DFT results

Q: What does r2SCAN give for Fe$_{\mathrm{In}}$ in indium monophosphide (charge q = 0, 2S = 5)?
A: The direction-independent on-site spring constant k of iron is 8.4 eV/Å².